LAK run on SrB2PbO6 (space group R-3) finished: me* = 0.82 m_e
r²SCAN run on ordered Rb1.5K0.5CuP (space group Pm) finished: me* = 0.43 m_e
WC run on Rb2SrSn2S4 (space group C2/m), -1% biaxial strain in the (001) plane finished: me* = 0.39 m_e
r²SCAN run on AgYTe2 (space group I-42d) finished: me* = 0.98 m_e
AM05 run on InLiO2 (space group P6_3/mmc), in the unit cell of YLiO2 finished: me* = 0.30 m_e
SOGGA11 run on ordered AlP0.625As0.375 (space group Pm) (remark: doubtful) finished: me* = 0.28 m_e
HSE06 run on ordered CdBe2Se1.5Te1.5 (space group P3m1) finished: me* = 0.20 m_e
LDA run on Ge3Bi2Te6 (space group R-3m), +3.6% shear strain between [1-100] and [0001] finished: me* = 0.10 m_e
PBEsol run on Y2SeO6 (space group I-42m), -2% biaxial strain in the (110) plane finished: me* = 0.75 m_e
LDA run on BeZnTe2 (space group Pm), Pm order with 58% unlike pairs (remark: doubtful) finished: me* = 0.37 m_e
mBEEF run on ScHfNO2 (space group I212121), -1% biaxial strain in the (001) plane finished: me* = 0.64 m_e
HSE06+D3 run on C4H5ClN2O4 (space group P2_1/c) finished: me* = 6.33 m_e
r²SCAN run on Pb3Sn2CdS6 (space group C2/m) finished: me* = 0.16 m_e
PBEsol run on Mg5Zn2Se3Te4 (space group R3m) finished: me* = 0.14 m_e
TASK run on CaInBr3 (space group R3m) finished: me* = 0.84 m_e
LDA run on C8H2Cl4O4 (space group C2/m), pressure: 6 GPa (remark: doubtful) finished: me* = 1.70 m_e
r²SCAN run on Cs5AuAsP (space group R-3m), R-3m ordering, 100% unlike pairs finished: me* = 0.44 m_e
HSE06+D3 run on sulfuric anhydride (SO3) (space group Ama2) finished: me* = 0.74 m_e
TASK run on ordered Mg0.2Cd0.8S0.6Te0.1Se0.3 (space group Pm), pressure: 2 GPa finished: me* = 0.22 m_e
r2SCAN-L run on Al4SiC4 (space group P63mc), -3% biaxial strain in the (0001) plane, other dimensions held finished: me* = 0.35 m_e
r²SCAN run on ZnCdNbN3 (space group Cm) finished: me* = 1.11 m_e
r2SCAN+rVV10 run on Be2Zn5S7 (space group R3m), (0001) in-plane biaxial strain of +2% finished: me* = 0.25 m_e
vdW-DF run on ruthenium(VIII) oxide (RuO4) (space group C2/c) finished: me* = 2.42 m_e
r²SCAN run on Au2AlBSe4 (space group I-4) finished: me* = 0.09 m_e